{"formula": "ordered PtS₀.₅SeTe₀.₅", "sg": "Pm, No. 6", "case": "neutral Se self-interstitial, 24-atom cell", "xc": "optB88-vdW", "mean density of states in a window of roughly ±0.4 eV centred on EF [states/eV per atom]": 0.276}
{"formula": "YB₄ (yttrium tetraboride)", "sg": "P4/mbm, No. 127", "case": "La atom occupying an Y lattice site, 1 in 8", "xc": "optB88-vdW", "mean density of states in a window of roughly ±0.4 eV centred on EF [states/eV per atom]": 0.119}